Computed values

Task: estimate the r²SCAN+rVV10 result for C2/m CuAl(001) on Fm-3m CrN(100) (remark: this method failed a lab check: work of separation).
Answer: ideal work of separation 2.04 J/m2

Task: estimate the r2SCAN meta-GGA result for the a-Al2O3–crystalline HfTaN2 interface, interfacial oxygen 2 nm⁻² (remark: a learned potential made the glass).
Answer: electrode work function (WF) after interface cleavage 5.477 eV and work of adhesion Wad for rigid separation 1.936 J/m2

Task: estimate the r²SCAN+rVV10 result for a film of TiB2(0001) on Sb2S3(100).
Answer: closest atomic contact across the interface 2.33 Å and interface dipole potential step ΔV -0.54 eV

Q: What does r²SCAN+rVV10 with HSE06 band edges give for monolayer MoS2 on Rh(100) (remark: this method failed a lab check: a barrier's change between two contacts, against spectra)?
A: The n-type Schottky barrier is 0.88 eV and the p-type Schottky barrier is 1.198 eV.

Task: estimate the r²SCAN+rVV10 result for a film of Ni3S2(10-11) on Si(110).
Answer: closest atomic contact across the interface 2.24 Å and interface dipole potential step ΔV -0.20 eV

Task: estimate the r2SCAN meta-GGA result for NbSi2 deposited on InGaAs2(001).
Answer: interfacial energy γ 1.44 J/m2

Task: estimate the r²SCAN+rVV10 result for a film of PdSb2(110) on Cu2HgGeS4(110).
Answer: closest atomic contact across the interface 2.36 Å and interface dipole potential step ΔV -0.97 eV

Task: estimate the r²SCAN+rVV10 result for R-3m MgAl2Se4(0001) on P42/m La2Pd2O5(100).
Answer: ideal work of separation 0.33 J/m2, closest atomic contact across the interface 3.00 Å and interface dipole potential step ΔV -0.02 eV

Q: What does HSE06+SOC give for the Hg0.6875Zn0.3125S–ZnS0.4375Se0.5625 heterointerface on a (001) GaAs substrate?
A: The CBO (second layer − the first layer) is 1.411 eV, the VBO (first layer − the second layer) is 0.094 eV, the theoretical bandgap of the first layer is 1.037 eV and the theoretical bandgap of the second layer is 2.542 eV.

Q: What does r²SCAN+rVV10 with HSE06 band edges give for the Be2C(111)/PrAlO3(10-11) interface (remark: 4f levels left out)?
A: The VBO (film − the substrate) is 4.60 eV and the CBO (film − the substrate) is 1.07 eV.

Task: estimate the a dielectric-dependent hybrid+SOC result for the β-Al1.5Ga0.5O3–β-Al0.5Ga1.5O3 heterointerface on a (001) β-Al0.5Ga1.5O3 substrate.
Answer: CBO (second layer − the first layer) -0.936 eV, theoretical bandgap of the first layer 6.753 eV and theoretical bandgap of the second layer 5.547 eV

Task: estimate the r²SCAN with hybrid band edges result for the 4H-SiC–a-Zn0.7Y0.3O0.7N0.3 interface (remark: a learned potential made the glass; this method failed a lab check: barrier for electrons).
Answer: electron injection barrier -1.468 eV